Task: estimate the r²SCAN+rVV10 result for CuNbOCl4 (P4/n, no. 85).
Answer: mean atomic volume 20.1 Å^3/atom

Task: estimate the hybrid DFT (HSE06) result for K2NiF4-type CaNdAlO4 (I4mm, no. 107) (remark: 4f levels left out).
Answer: computed E_g (direct) 5.18 eV

Task: estimate the hybrid DFT (HSE06) result for OsSe2 (Pnnm).
Answer: computed bandgap energy 0.95 eV

Task: estimate the DFT (r2SCAN) result for K8Hf4Te3F18 (P6_3/m, no. 176).
Answer: magnetic moment per atom 0.00 μB per atom

Q: What does DFT (r2SCAN) give for K2UO4 (I4/mmm)?
A: The ε_inf is 3.56, the min. optical phonon freq. (Γ point) is 100 cm^-1, the highest Γ-point phonon frequency including LO–TO splitting is 782 cm^-1, the lowest polar transverse optical phonon frequency ω_TO is 100 cm^-1 and the static birefringence Δn(0) is 1.38.

Q: What does r²SCAN+rVV10 give for Hg2SeCl2 (I-4m2, no. 119)?
A: The theoretical density is 6.64 g cm⁻³, the E_compound − E_competing phases is 115 meV per atom and the atomisation energy per atom is 1.91 eV per atom.

Q: What does hybrid DFT (HSE06) give for Tl2PbW2O8 (R-3m)?
A: The computed bandgap energy is 4.48 eV.

Q: What does a learned potential, on a structure that the potential relaxed and DFT didn't give for YGeS (P4/nmm, no. 129)?
A: The MLIP-relaxed volume (no DFT relaxation) is 20.46 Å^3/atom, the MLIP formation energy (MLIP-relaxed structure, no DFT relaxation) is -1.553 eV per atom and the MLIP energy above competing phases (MLIP-relaxed structure, no DFT relaxation) is 34 meV per atom.